According to r2SCAN+rVV10 shifted to the HSE06 gap, orthorhombic KZnNpSe3 (space group Cmcm, orthorhombic) has an optical absorption coefficient for vertical transitions at a wavelength of 589 nm of 5.8 per μm.
According to r2SCAN with HSE06 band edges, Ba on K's site in K2AgSb3O9 (space group Pn-3) (in the growth that favours it most) (remark: further charges may be stable) has a formation energy for EF in the middle of the band gap of 0.89 eV.
According to HSE06 with spin–orbit coupling, tetragonal Ag3AsSe4 (space group I-42m, tetragonal) has an intrinsic carrier density at 300 K of 8.1e+13 cm^-3 and an intrinsic carrier density at 600 K of 6.9e+16 cm^-3.
At the r2SCAN+U level, monoclinic EuThSi2O7 (space group C2, monoclinic) shows a Curie temperature (Tc) of 0.37 K, a mean-field ordering temperature of 0.49 K, a Weiss constant θ of 0.49 K, a magnon bandwidth W of 0.054 meV, a spin-wave stiffness coefficient of 0.21 meV Å² and an Aex of 0.00 pJ/m.
At the r2SCAN+U shifted to the HSE06 gap level, Fe3(AsO4)2(O2)4 (space group P-1) shows a calculated blueshift of the absorption onset from the bandgap of 0.01 eV, an E_onset (direct absorption, α = 10/μm) of 1.13 eV, an optical absorption coefficient for vertical transitions at a wavelength of 589 nm of 4.3 per μm and a theoretical maximum power conversion efficiency of a 0.5 μm thick solar cell from direct absorption of 33.0 %.
At the r2SCAN with spin–orbit coupling level, tetragonal Mn2Fe2NiIrAl2 (space group P-4m2, tetragonal) shows an orbital magnetic moment of manganese with spins along the b axis of 0.028 Bohr magnetons, a Mn orbital moment for magnetization along the a axis of 0.030 Bohr magnetons and an Ir orbital moment for magnetization along the a axis of -0.009 Bohr magnetons.
According to r2SCAN meta-GGA, orthorhombic HfIrPtCu (space group Pmmm, orthorhombic) has an abs(CQ) for Ir of 372 MHz, a highest pure quadrupole resonance frequency of iridium of 201 MHz, an electric field gradient Vzz at Pt of 23.0 ×10²¹ V/m² and an asymmetry parameter η of the Pt EFG tensor of 0.01.
At the r2SCAN meta-GGA level, hexagonal Sc5Si3 (space group P6_3/mcm, hexagonal) shows a number of electrons per f.u. not assigned to any atom of 0.22.
At the r2SCAN+rVV10 level, rhombohedral BaAl (space group R-3m, rhombohedral) shows a net magnetization of 0.0 μ_B/atom.
At the r2SCAN with spin–orbit coupling level, tetragonal Fe3Co2Rh (space group P4/mmm, tetragonal) shows a μ_orb of Rh (spins ∥ c) of 0.060 Bohr magnetons and a Rh orbital moment for magnetization along the a axis of 0.064 Bohr magnetons.
According to r2SCAN+rVV10, monoclinic Rb3KAu2As2 (space group Pm, monoclinic) has an electric field gradient Vzz at Au of -51.6 ×10²¹ V/m² and an asymmetry parameter η of the Au EFG tensor of 0.09.
At the r2SCAN with spin–orbit coupling level, BaMg3Sn2 (space group C2/m) (remark: The undoped crystal's own electrons and holes change the coefficient by 10 μV/K or more up to 10²¹ per cm³ at 300 K, up to 10²¹ at 600 K and up to 10²¹ at 900 K, and the second set's often at heavier doping and lower temperature too. Those values hang on the overlap, and on giving electrons and holes the same relaxation time. r2SCAN can close a real gap. HSE06 gives these bands no gap) shows a thermoelectric power of the undoped crystal at 300 K of 13 uV/K and a thermoelectric power of the undoped crystal at 600 K of 19 uV/K.